formula & symmetry & system & functional & isotropic hyperfine interaction with the oxygen-17 nucleus [MHz] & ¹⁷O anisotropic HFCC A$_{aniso}$ (A∥ = A$_{iso}$ + 2A_aniso) [MHz] & electric quadrupole interaction constant eQV_zz/h of O-17 [MHz] & quadrupole asymmetry parameter & local spin population from Voronoi analysis [electrons] & local p-channel spin population (PAW-sphere projection) [electrons] \\
\hline
α-quartz SiO2 & P3221 & N on O's site next to Sn on Si's site, charge 0, spin 1/2, about C1 symmetry, nucleus: O with 2 Si at 1.60 Å, 2.64 Å from the atom with the most spin & HSE06 & -3.69 & -1.47 & -5.15 & 0.33 & 0.007 & 0.005 \\